Q: What does HSE06 give for the Re_Nb defect in RhNb [No. 123] (1 in 16)?
A: The DOS within ~0.4 eV of EF is 0.585 states/eV per atom.

Task: estimate the r2SCAN+D3(BJ) result for the Bi_Ta defect in Pt₃Ta₂S₂Se₈ [No. 2] (1 in 4).
Answer: DOS within ~0.4 eV of EF 0.186 states/eV per atom

Task: estimate the r2SCAN+D3(BJ) result for Pd₅TiSb [No. 123].
Answer: DOS within ~0.4 eV of EF 0.605 states/eV per atom

Task: estimate the vdW-DF3-opt1 result for CuNi₂Ti [No. 59].
Answer: DOS within ~0.4 eV of EF 0.564 states/eV per atom

Task: estimate the MVS result for Pb substituting for Nb (site 2 of 2) in Ta2Nb3VN6 [P-6m2] (1 in 12).
Answer: DOS within ~0.4 eV of EF 0.263 states/eV per atom

Task: estimate the LDA result for the Va_Au⁰ defect in AuPd₂Ca₃ [No. 65] (24-atom cell).
Answer: DOS within ~0.4 eV of EF 0.387 states/eV per atom

Q: What does SOGGA give for the Rh_Sn⁰ defect (4-fold site) in Sn₂Rh₂Sr [No. 129] (30-atom cell)?
A: The DOS within ~0.4 eV of EF is 0.615 states/eV per atom.

Task: estimate the PBEsol result for the C_N defect in Zr₄YN₄ [No. 87] (1 in 16).
Answer: DOS within ~0.4 eV of EF 0.332 states/eV per atom